Calculated properties

Y6C2Bi3 (I4/mmm)
functional: r2SCAN+rVV10
states at the Fermi level per eV per atom of its element (Y 4d): 0.47
states at the Fermi level per eV per atom of its element (C 2p): 0.084
states at the Fermi level per eV per atom of its element (Bi 6s): 0.007
states at the Fermi level per eV per atom of its element (Bi 6p): 0.088

Zr4Co3Ru (Pmmm)
functional: r2SCAN
states at the Fermi level per eV per atom of its element (Zr 4d): 0.69
states at the Fermi level per eV per atom of its element (Co 3d): 0.24
states at the Fermi level per eV per atom of its element (Ru 4d): 0.24

MnCu2Zn6 (C2/m)
functional: r2SCAN
states at the Fermi level per eV per atom of its element (Mn 3d): 0.75
states at the Fermi level per eV per atom of its element (Cu 3d): 0.087
states at the Fermi level per eV per atom of its element (Zn 3d): 0.008

Hf2CAs (P6_3/mmc)
functional: r2SCAN
states at the Fermi level per eV per atom of its element (Hf 5d): 0.70
states at the Fermi level per eV per atom of its element (C 2p): 0.11
states at the Fermi level per eV per atom of its element (As 4s): 0.012
states at the Fermi level per eV per atom of its element (As 4p): 0.24

BaRh2B2 (I4/mmm)
functional: r2SCAN
states at the Fermi level per eV per atom of its element (Ba 5d): 0.30
states at the Fermi level per eV per atom of its element (Rh 4d): 0.18
states at the Fermi level per eV per atom of its element (B 2p): 0.18

La5Au3 (P6_3/mcm)
functional: r2SCAN
states at the Fermi level per eV per atom of its element (La 5d): 1.09
states at the Fermi level per eV per atom of its element (La 4f): 0.12
states at the Fermi level per eV per atom of its element (Au 5d): 0.084

VPd6Al (P4/mmm)
functional: r2SCAN
states at the Fermi level per eV per atom of its element (V 3d): 1.13
states at the Fermi level per eV per atom of its element (Pd 4d): 0.51
states at the Fermi level per eV per atom of its element (Al 3p): 0.092

MnFeTe4 (C2/m)
functional: r2SCAN+rVV10
states at the Fermi level per eV per atom of its element (Mn 3d): 0.26
states at the Fermi level per eV per atom of its element (Fe 3d): 0.78
states at the Fermi level per eV per atom of its element (Te 5s): 0.012
states at the Fermi level per eV per atom of its element (Te 5p): 0.40

NiCu3Zn2 (C2/m)
functional: r2SCAN
states at the Fermi level per eV per atom of its element (Ni 3d): 0.48
states at the Fermi level per eV per atom of its element (Cu 3d): 0.074
states at the Fermi level per eV per atom of its element (Zn 3d): 0.007

TiAg3 (P4/nmm)
functional: r2SCAN
states at the Fermi level per eV per atom of its element (Ti 3d): 0.51
states at the Fermi level per eV per atom of its element (Ag 4d): 0.034

Li4Pd2TlGe (P-4m2)
functional: r2SCAN
states at the Fermi level per eV per atom of its element (Pd 4d): 0.28
states at the Fermi level per eV per atom of its element (Tl 6s): 0.055
states at the Fermi level per eV per atom of its element (Tl 6p): 0.87
states at the Fermi level per eV per atom of its element (Ge 4s): 0.054
states at the Fermi level per eV per atom of its element (Ge 4p): 0.74

Rh5PtGa6 (Immm)
functional: r2SCAN
states at the Fermi level per eV per atom of its element (Rh 4d): 0.36
states at the Fermi level per eV per atom of its element (Pt 5d): 0.16
states at the Fermi level per eV per atom of its element (Ga 4s): 0.063
states at the Fermi level per eV per atom of its element (Ga 4p): 0.14

BaPt6B2 (P6/mmm)
functional: r2SCAN
states at the Fermi level per eV per atom of its element (Ba 5d): 0.081
states at the Fermi level per eV per atom of its element (Pt 5d): 0.27
states at the Fermi level per eV per atom of its element (B 2p): 0.16

Zr6N5 (C2/m)
functional: r2SCAN
states at the Fermi level per eV per atom of its element (Zr 4d): 0.57
states at the Fermi level per eV per atom of its element (N 2p): 0.11

Sc4CuAu2Ga (R-3m)
functional: r2SCAN
states at the Fermi level per eV per atom of its element (Sc 3d): 0.76
states at the Fermi level per eV per atom of its element (Cu 3d): 0.089
states at the Fermi level per eV per atom of its element (Au 5d): 0.11
states at the Fermi level per eV per atom of its element (Ga 4s): 0.026
states at the Fermi level per eV per atom of its element (Ga 4p): 0.31

La4NiSn2 (P2_1/m)
functional: r2SCAN
states at the Fermi level per eV per atom of its element (La 5d): 0.71
states at the Fermi level per eV per atom of its element (La 4f): 0.070
states at the Fermi level per eV per atom of its element (Ni 3d): 0.18
states at the Fermi level per eV per atom of its element (Sn 5s): 0.015
states at the Fermi level per eV per atom of its element (Sn 5p): 0.22

Sr2Zn3In4Al (P-4m2)
functional: r2SCAN
states at the Fermi level per eV per atom of its element (Sr 4d): 0.36
states at the Fermi level per eV per atom of its element (Zn 3d): 0.010
states at the Fermi level per eV per atom of its element (In 5s): 0.040
states at the Fermi level per eV per atom of its element (In 5p): 0.43
states at the Fermi level per eV per atom of its element (Al 3p): 0.19

Ni3Al (Pmmn)
functional: r2SCAN
states at the Fermi level per eV per atom of its element (Ni 3d): 1.00
states at the Fermi level per eV per atom of its element (Al 3p): 0.22

ZrTaMnFe (F-43m)
functional: r2SCAN
states at the Fermi level per eV per atom of its element (Zr 4d): 0.16
states at the Fermi level per eV per atom of its element (Ta 5d): 0.24
states at the Fermi level per eV per atom of its element (Mn 3d): 0.35
states at the Fermi level per eV per atom of its element (Fe 3d): 0.45

TiPdCuAl (F-43m)
functional: r2SCAN
states at the Fermi level per eV per atom of its element (Ti 3d): 1.07
states at the Fermi level per eV per atom of its element (Pd 4d): 0.18
states at the Fermi level per eV per atom of its element (Cu 3d): 0.16
states at the Fermi level per eV per atom of its element (Al 3p): 0.25

RaNp2F11 (Ibam)
functional: r2SCAN+U
states at the Fermi level per eV per atom of its element (Ra 6d): 0.021
states at the Fermi level per eV per atom of its element (Np 6d): 0.017
states at the Fermi level per eV per atom of its element (Np 5f): 4.42
states at the Fermi level per eV per atom of its element (F 2p): 0.13

Mg7Zn2Al2 (C2/m)
functional: r2SCAN
states at the Fermi level per eV per atom of its element (Zn 3d): 0.009
states at the Fermi level per eV per atom of its element (Al 3p): 0.44

TiFeGe (Pnma)
functional: r2SCAN
states at the Fermi level per eV per atom of its element (Ti 3d): 0.40
states at the Fermi level per eV per atom of its element (Fe 3d): 0.27
states at the Fermi level per eV per atom of its element (Ge 4s): 0.002
states at the Fermi level per eV per atom of its element (Ge 4p): 0.050

Ta3Al (Cmcm)
functional: r2SCAN
states at the Fermi level per eV per atom of its element (Ta 5d): 0.44
states at the Fermi level per eV per atom of its element (Al 3p): 0.13